First-principles data

Q: What does r2SCAN+rVV10 give for wurtzite-structure Al<sub>0.67</sub>Sc<sub>0.33</sub>N with 6.25% cation-site occupancy by germanium and 2.08% charge-compensating metal-site vacancies (relaxed lattice parameters and positions (zero stress), one Al<sub>28</sub>Sc<sub>16</sub>Ge<sub>3</sub>N<sub>48</sub> SQS, no configurational averaging)?
A: The volume per cation site is 23.13 Å^3, the c/a axial ratio is 1.530 and the mean u parameter is 0.3978.

Task: estimate the rev-vdW-DF2 result for δ-Pd<sub>2</sub>Al<sub>3</sub>.
Answer: volume 16.1 Å³/atom

Q: What does rev-vdW-DF2 give for a single S impurity on a subsurface Co site 1.9 Å deep in ferromagnetic Co(0001) (remark: this method missed its lab check on pure metals)?
A: The substitution energy with S referenced to gas-phase H<sub>2</sub>S minus H<sub>2</sub> and Co to ferromagnetic bulk Co is 0.72 eV and the energy of segregation from the corresponding site 4.0 Å deep to this site (negative if favorable) is 0.22 eV.

Task: estimate the r2SCAN meta-GGA result for interstitial Mo in monoclinic HfO2 (P21/c) (net spin 2 μB at charge +2 and 1 μB at charge +1, in a metastable form at charge +1) (remark: the host also self-traps holes; such energies were too low in their lab check).
Answer: vertical emission energy for recombination of a valence band hole with the defect in charge state +1 1.91 eV and vertical absorption energy for exciting a valence band electron to the defect at charge +2 3.59 eV